- a single C adatom on bare NiAl(110): r2SCAN+rVV10 adatom–Ni bond length (shortest) at the lowest-barrier diffusion transition state 1.72 Å, transition-state height above the clean surface's topmost atom, for the lowest-barrier hop 0.86 Å, Bader charge in the transition state (TS) of the easiest hop -1.55 e, absolute Hirshfeld spin moment of the adatom at the saddle point of the easiest hop 0.00 μ_B